Calculated properties

Formula, Symmetry, Case, Theory, Remark, Result
4H-SiC, P63mc, "(B_C + Mg_Si) complex, 4H polytype, charge -2, spin 1/2, on the quasi-cubic site of C and the quasi-cubic site of Si, about C3v symmetry, nucleus: C with 4 Si at 1.86 to 1.92 Å, 2.95 Å from the atom with the most spin, mean of 3 alike", DD-PBE0 on HSE06 geometries, -, isotropic ¹³C hyperfine coupling a 27.8 MHz; axial ¹³C hyperfine coupling b (A∥ = a + 2b) 3.89 MHz; net spin on the atom (in its Voronoi cell) 0.040 electrons
diamond (C), -, "(Mg_C + V_C) complex, charge -2, spin 1, about D3d symmetry, nucleus: C with 3 C at 1.50 Å and 1 Mg at 2.07 Å, with the most spin, mean of 6 alike", r2SCAN on HSE06 geometries, in a test radical the isotropic part was over 25% off the all-electron value, isotropic ¹³C hyperfine coupling a 47.4 MHz; axial ¹³C hyperfine coupling b (A∥ = a + 2b) 14.3 MHz
c-BN, -, "(C_N + V_B) complex, charge 0, spin 1, about C3v symmetry, nucleus: C with 3 B at 1.56 Å, part of the defect, 2.78 Å from the atom with the most spin", PBEsol on HSE06 geometries, -, isotropic ¹³C hyperfine coupling a -1.01 MHz; axial ¹³C hyperfine coupling b (A∥ = a + 2b) -2.68 MHz; net spin on the atom (in its Voronoi cell) -0.022 electrons
ordered Hf0.5Zr0.5O2, Pc, "(C_O + Ta_Hf) complex, polar orthorhombic phase, Hf and Zr in alternate (001) planes, charge 0, spin 1/2, on the O site with 2 Hf and 1 Zr at a mean 2.11 Å, about C1 symmetry, nucleus: C with 1 Ta at 1.97 Å, 1 Hf at 2.23 Å and 1 Zr at 2.26 Å, part of the defect and with the most spin", hybrid DFT (HSE06), this charge is never the stable one, isotropic ¹³C hyperfine coupling a 33.1 MHz; axial ¹³C hyperfine coupling b (A∥ = a + 2b) 53.6 MHz; net spin on the atom (in its Voronoi cell) 0.676 electrons; net s spin on the atom (in its PAW sphere) 0.016 electrons; net p spin on the atom (in its PAW sphere) 0.312 electrons
HfO2, Pca21, "C on O's site next to a vacancy of O, charge +3, spin 1/2, on the O site with 3 Hf at a mean 2.10 Å and the O site with 4 Hf at a mean 2.18 Å, about C1 symmetry, nucleus: C with 1 O at 1.40 Å and 3 Hf at 2.20 to 2.50 Å, part of the defect and with the most spin", PBEsol on HSE06 geometries, the electron may be partly the host's own, isotropic ¹³C hyperfine coupling a 45.8 MHz; axial ¹³C hyperfine coupling b (A∥ = a + 2b) 55.6 MHz; net spin on the atom (in its Voronoi cell) 0.601 electrons